Computed values

Within DFT (PBEsol), SrCaFe2O4 (P4/mmm) (2 + 2 superlattice) is found to have a density of states N(E) averaged over approximately E_F ± 0.4 eV of 0.448 states/eV per atom, an electron spin polarization in an energy window around E_F of -57.63 % and a largest local magnetic moment (spin contribution) of 2.740 μ_B.
Mn2Co2SbAs (P-4m2) (1 + 1 superlattice) was studied in optB86b-vdW, where its density of states N(E) averaged over approximately E_F ± 0.4 eV equals 0.591 states/eV per atom, its electron spin polarization in an energy window around E_F equals 81.45 % and its largest local magnetic moment (spin contribution) equals 3.348 μ_B.
Within DFT-LDA, HfMoCN (P3m1, No. 156) (3/3 SL) is found to have a density of states N(E) averaged over approximately E_F ± 0.4 eV of 0.591 states/eV per atom.
Within DFT (PBE), Fe2CoPt3Rh2 (Pmm2) is found to have a density of states N(E) averaged over approximately E_F ± 0.4 eV of 1.000 states/eV per atom, an electron spin polarization in an energy window around E_F of -9.30 % and a largest local magnetic moment (spin contribution) of 3.083 μ_B.
ordered RuCoZnSi0.5Ge0.5 (P-4m2, No. 115) (2/2 SL) was studied in DFT (PBEsol), where its density of states N(E) averaged over approximately E_F ± 0.4 eV equals 0.473 states/eV per atom.
PtNiSiGe (P21) (2 + 2 superlattice) was studied in r2SCAN meta-GGA, where its density of states N(E) averaged over approximately E_F ± 0.4 eV equals 0.291 states/eV per atom.
Within r2SCAN meta-GGA, ordered Ba1.5Sr0.5Sb (Immm, No. 71) is found to have a density of states N(E) averaged over approximately E_F ± 0.4 eV of 0.452 states/eV per atom.
ZrTi (P-6m2) (1 + 1 superlattice) was studied in DFT (PBEsol), where its density of states N(E) averaged over approximately E_F ± 0.4 eV equals 1.228 states/eV per atom, its ħω_p (directional average) equals 3.673 eV, its ω_p (basal plane) equals 3.822 eV, its Drude plasma energy ħω_p along the c axis equals 3.354 eV, its ρ_0λ averaged over transport directions equals 14.23 10⁻¹⁶ Ω m² and its in-plane ρλ product equals 14.19 10⁻¹⁶ Ω m².